Task: estimate the r2SCAN result for tetragonal TaMnNiRh (I-4m2, No. 119) (ε = +1.5% along [001], all other strain components zero).
Answer: DOS within ~0.4 eV of E$_{F}$ 0.719 states/eV per atom and maximum site-projected spin moment 3.265 μ_B

Task: estimate the r2SCAN result for monoclinic ordered Ta$_{2}$In$_{0.5}$Ga$_{0.5}$ (C2/m, No. 12).
Answer: formation energy per atom -0.01 eV per atom